DFT results

compound	symmetry	method	remark	result
BaGeO3	P212121	r²SCAN with HSE06 band edges	only lower bounds	p-type doping limit above the VBM 1.17 eV; n-type doping limit below the CBM 0.52 eV
NaPrO2	#141	r²SCAN with HSE06 band edges	-	p-type doping limit above the VBM 0.81 eV; n-type doping limit below the CBM 0.37 eV
Ca3Al2As4	#15	r²SCAN with HSE06 band edges	-	p-type doping limit above the VBM -0.53 eV; n-type doping limit below the CBM 0.20 eV
stannite Cu2HgSiTe4	I-42m	r²SCAN+rVV10 with HSE06 band edges	-	p-type doping limit above the VBM -0.08 eV; n-type doping limit below the CBM 0.39 eV
perovskite BiInO3	#33	r²SCAN with HSE06 band edges	-	p-type doping limit above the VBM 1.08 eV; n-type doping limit below the CBM 1.37 eV
perovskite YGaO3	#62	r²SCAN with HSE06 band edges	-	p-type doping limit above the VBM 1.13 eV; n-type doping limit below the CBM 1.21 eV
Cu2SiSeS2	#44	r²SCAN with HSE06 band edges	-	p-type doping limit above the VBM -0.67 eV; n-type doping limit below the CBM 0.38 eV
La2SnS5	#55	r²SCAN with HSE06 band edges	-	p-type doping limit above the VBM -0.01 eV; n-type doping limit below the CBM -0.81 eV
La2YRhO6	P21/c	r²SCAN with HSE06 band edges	only lower bounds	p-type doping limit above the VBM -0.76 eV; n-type doping limit below the CBM 1.96 eV
Cu2Al2Te3S	#5	r²SCAN+rVV10 with HSE06 band edges	-	p-type doping limit above the VBM -0.15 eV; n-type doping limit below the CBM 1.14 eV
Ag2InGaTe4	#82	r²SCAN+rVV10 with HSE06 band edges	-	p-type doping limit above the VBM -0.13 eV; n-type doping limit below the CBM 0.38 eV
Ba3Al2F12	Pnnm	r²SCAN with HSE06 band edges	only lower bounds	p-type doping limit above the VBM 0.65 eV
wurtzite InSb	-	r²SCAN+rVV10 with HSE06 band edges	-	p-type doping limit above the VBM -0.77 eV; n-type doping limit below the CBM -0.72 eV
2H-WS2	P63/mmc	r²SCAN+rVV10 with HSE06 band edges	-	p-type doping limit above the VBM -2.20 eV; n-type doping limit below the CBM -1.10 eV
CaLaAgTe3	#11	r²SCAN+rVV10 with HSE06 band edges	-	p-type doping limit above the VBM 0.40 eV; n-type doping limit below the CBM 0.15 eV
ZrCoBi	#216	r²SCAN with HSE06 band edges	-	p-type doping limit above the VBM -0.02 eV; n-type doping limit below the CBM -0.33 eV
sodalite-type Ca4Al6O13	-	r²SCAN with HSE06 band edges	only lower bounds	p-type doping limit above the VBM 1.07 eV; n-type doping limit below the CBM -0.97 eV
chalcopyrite In0.5Ga0.5P	-	r²SCAN with HSE06 band edges	-	p-type doping limit above the VBM -0.45 eV; n-type doping limit below the CBM -0.34 eV
YAlTeO6	P-31c	r²SCAN with HSE06 band edges	only lower bounds	p-type doping limit above the VBM 1.57 eV; n-type doping limit below the CBM 1.27 eV
CsErZnSe3	#63	r²SCAN+rVV10 with HSE06 band edges	-	p-type doping limit above the VBM -0.41 eV; n-type doping limit below the CBM 0.65 eV
Li5AlO4	#61	r²SCAN with HSE06 band edges	only lower bounds	p-type doping limit above the VBM 1.53 eV; n-type doping limit below the CBM 0.59 eV
K2Ag4S3	#12	r²SCAN with HSE06 band edges	only lower bounds	p-type doping limit above the VBM -0.49 eV; n-type doping limit below the CBM 0.30 eV
BaAgSF	#129	r²SCAN with HSE06 band edges	-	p-type doping limit above the VBM -0.24 eV; n-type doping limit below the CBM 1.09 eV
ZnAs	Pbca	r²SCAN with HSE06 band edges	-	p-type doping limit above the VBM -0.78 eV; n-type doping limit below the CBM 0.21 eV
BaLa2ZnO5	I4/mcm	r²SCAN with HSE06 band edges	only lower bounds	p-type doping limit above the VBM 0.85 eV
Li2CaGeO4	#121	r²SCAN with HSE06 band edges	-	p-type doping limit above the VBM 0.85 eV; n-type doping limit below the CBM 1.29 eV
kyawthuite (BiSbO4)	C2/c	r²SCAN with HSE06 band edges	-	p-type doping limit above the VBM 1.21 eV; n-type doping limit below the CBM 0.18 eV
GaAl3N4	P-43m	r²SCAN with HSE06 band edges	-	p-type doping limit above the VBM 0.28 eV; n-type doping limit below the CBM -0.67 eV
NdCuS2	#14	r²SCAN with HSE06 band edges	-	p-type doping limit above the VBM -0.15 eV; n-type doping limit below the CBM 0.91 eV
AgGeSbO5	#15	r²SCAN with HSE06 band edges	only lower bounds	p-type doping limit above the VBM 0.46 eV; n-type doping limit below the CBM 0.12 eV
Ru3Al2Si3	#2	r²SCAN with HSE06 band edges	-	p-type doping limit above the VBM -0.28 eV; n-type doping limit below the CBM 0.21 eV
Cu2In2Te3S	#5	r²SCAN+rVV10 with HSE06 band edges	-	p-type doping limit above the VBM -0.28 eV; n-type doping limit below the CBM 0.22 eV